Simulation summary

Within r2SCAN+rVV10, polar orthorhombic (space group No. 29) ZrO2 co-substituted with Y (6.25% of cation sites) and Ge (3.12% of cation sites) plus compensating O-site vacancies (1.56% of O sites) (cell relaxed to zero stress, single Zr29Y2GeO63 SQS, all units switched together via the tetragonal structure) is found to have a V/N_cation at the transition state of 34.17 Å³ and a computed band gap (at the transition state) of 4.07 eV. tetragonal (P42/nmc) Hf0.5Zr0.5O2 with Ce on 6.25% of the cation sites (clamped to the polar phase's (111) plane at +1% biaxial strain, in its own lowest orientation, one quasi-random Hf15Zr15Ce2O64 cell) was studied in r2SCAN+rVV10, where its volume per cation site equals 34.03 Å³ and its average in-plane stress (positive = tensile, negative = compressive) equals 2.3 GPa. Within r2SCAN+rVV10, layered hexagonal (held flat) AlN with La on 8.33% of the cation sites (stress-free, one quasi-random Al44La4N48 cell) is found to have a volume per cation site of 21.25 Å³ and an axial ratio c/a of 1.287. wurtzite GaN with Y on 8.33% of the cation sites ((0001) film at +3% biaxial strain, one quasi-random Ga44Y4N48 cell, uniform polarization reversal through the layered hexagonal structure) was studied in r2SCAN+rVV10, where its V/N_cation at the transition state equals 22.99 Å³, its axial ratio c/a of the saddle-point configuration equals 1.440 and its computed band gap (at the transition state) equals 1.85 eV. polar o-ZrO2 with 6.25% of the cations replaced by La, placed by filling adjacent cation planes normal to its b axis in turn, and 1.56% of the O sites vacant for compensation (Zr30La2O63 cell at zero stress, coherent polarization reversal in which polar layers become spacers and vice versa) was studied in r2SCAN+rVV10, where its V/N_cation at the transition state equals 34.57 Å³ and its computed band gap (at the transition state) equals 3.87 eV. Within r2SCAN+rVV10, Al/Ta-codoped ZrO2 in the antipolar Pbca phase, 6.25 cation% Al and 6.25 cation% Ta (fully relaxed, single Zr28Al2Ta2O64 SQS) is found to have a volume per cation site of 33.00 Å³. Pca2₁ HfO2 with La on 3.12% and Ta on 3.12% of the cation sites (mechanically free, single SQS configuration Hf30LaTaO64, uniform polarization flip, spacer layers turn polar and polar layers turn into spacers) was studied in r2SCAN+rVV10 (remark: another path to the same state is lower), where its V/N_cation at the transition state equals 35.44 Å³ and its computed band gap (at the transition state) equals 4.59 eV. polar orthorhombic ZrO2 (space group 29) with cation-site Sc at 6.25% and compensating O vacancies on 1.56% of the O sublattice (fully relaxed, single Zr30Sc2O63 SQS) was studied in r2SCAN+rVV10, where its volume per cation site equals 33.89 Å³ and its average polar distortion amplitude per anion, measured from the fluorite positions equals 0.271 Å. Within r2SCAN+rVV10, Ce-substituted Pca2₁ HfO2, 6.25% of cation sites ((111) film, +1% biaxial strain, one Hf30Ce2O64 SQS, lowest-barrier unconstrained switching path found, 32 f.u.) is found to have a V/N_cation at the transition state of 33.86 Å³ and a computed band gap (at the transition state) of 2.10 eV. Within r2SCAN+rVV10, Zn and Zr co-doped wurtzite AlN (8.33% and 8.33% of cation sites, respectively) ((0001) epitaxial film, +1% biaxial strain, alloy modeled by one Al40Zn4Zr4N48 SQS) is found to have a volume per cation site of 22.01 Å³, an axial ratio c/a of 1.557, an average internal cell parameter u, in units of c of 0.3886 and an average in-plane stress (positive = tensile, negative = compressive) of 4.0 GPa. Within r2SCAN+rVV10, Y-doped wurtzite Al0.67Sc0.33N with Y on 8.33% of cation sites ((0001) film, +2% biaxial strain, one Al28Sc16Y4N48 SQS, lowest-barrier unconstrained switching path found, 48 f.u.) is found to have a V/N_cation at the transition state of 24.04 Å³, an axial ratio c/a of the saddle-point configuration of 1.421 and a computed band gap (at the transition state) of 2.42 eV. Within r2SCAN+rVV10, polar orthorhombic (space group No. 29) Hf0.5Zr0.5O2 co-substituted with Y (3.12% of cation sites) and Sc (3.12% of cation sites) plus compensating O-site vacancies (1.56% of O sites) (cell relaxed to zero stress, single Hf15Zr15YScO63 SQS, all units switched together via the tetragonal structure) is found to have a V/N_cation at the transition state of 33.64 Å³ and a computed band gap (at the transition state) of 4.22 eV.